{"compound": "La3CrS6", "space_group": "Pnnm", "method": "r2SCAN", "valence band effective density of states Nv at room temperature [cm^-3]": 9.4e+18, "VB1–VB2 splitting in the spin channel of the VBM [eV]": 0.03, "energy distance to the opposite-spin VBM [eV]": 0.05}
{"compound": "Cu2NiTi3(PO4)6", "space_group": "P1", "method": "r²SCAN+U", "valence band effective density of states Nv at room temperature [cm^-3]": 3.1e+20, "VB1–VB2 splitting in the spin channel of the VBM [eV]": 0.11, "energy distance to the opposite-spin VBM [eV]": 0.13}
{"compound": "USnSe3", "space_group": "P21/m", "method": "r²SCAN+rVV10", "valence band effective density of states Nv at room temperature [cm^-3]": 1.3e+19, "VB1–VB2 splitting in the spin channel of the VBM [eV]": 0.14, "energy distance to the opposite-spin VBM [eV]": 0.01}
{"compound": "Rb2IrBr4F2", "space_group": "I4/mmm", "method": "r²SCAN+rVV10", "valence band effective density of states Nv at room temperature [cm^-3]": 1.6e+20, "VB1–VB2 splitting in the spin channel of the VBM [eV]": 0.28, "energy distance to the opposite-spin VBM [eV]": 0.27}
{"compound": "VO(SO4)·6H2O", "space_group": "P-1", "method": "r²SCAN+U+rVV10", "valence band effective density of states Nv at room temperature [cm^-3]": 7.1e+20, "VB1–VB2 splitting in the spin channel of the VBM [eV]": 0.01, "energy distance to the opposite-spin VBM [eV]": 1.28}
{"compound": "monoclinic perovskite bismuth manganite", "space_group": "C2/c", "method": "r²SCAN+U", "valence band effective density of states Nv at room temperature [cm^-3]": 3.6e+19, "VB1–VB2 splitting in the spin channel of the VBM [eV]": 0.49, "energy distance to the opposite-spin VBM [eV]": 1.39}
{"compound": "KSrNpO4", "space_group": "I4mm", "method": "r2SCAN", "valence band effective density of states Nv at room temperature [cm^-3]": 1.1e+20, "VB1–VB2 splitting in the spin channel of the VBM [eV]": 0.74, "energy distance to the opposite-spin VBM [eV]": 2.34}
{"compound": "C12H24Cl4CuN6O8S2", "space_group": "P-1", "method": "r²SCAN+rVV10", "valence band effective density of states Nv at room temperature [cm^-3]": 6.9e+20, "VB1–VB2 splitting in the spin channel of the VBM [eV]": 0.09, "energy distance to the opposite-spin VBM [eV]": 0.00}
{"compound": "BaPuBr6", "space_group": "R-3", "method": "r²SCAN+rVV10", "valence band effective density of states Nv at room temperature [cm^-3]": 2.2e+20, "VB1–VB2 splitting in the spin channel of the VBM [eV]": 0.09, "energy distance to the opposite-spin VBM [eV]": 0.32}
{"compound": "Rb3Cu2CoF9", "space_group": "Cm", "method": "r²SCAN+U", "valence band effective density of states Nv at room temperature [cm^-3]": 1.2e+20, "VB1–VB2 splitting in the spin channel of the VBM [eV]": 0.17, "energy distance to the opposite-spin VBM [eV]": 0.53}
{"compound": "TlBaVF6", "space_group": "P3m1", "method": "r²SCAN+U", "valence band effective density of states Nv at room temperature [cm^-3]": 2.1e+21, "VB1–VB2 splitting in the spin channel of the VBM [eV]": 0.02, "energy distance to the opposite-spin VBM [eV]": 1.63}
{"compound": "Ti2Sn(PO4)3", "space_group": "R-3c", "method": "r²SCAN+U", "valence band effective density of states Nv at room temperature [cm^-3]": 3.8e+20, "VB1–VB2 splitting in the spin channel of the VBM [eV]": 0.00, "energy distance to the opposite-spin VBM [eV]": 2.19}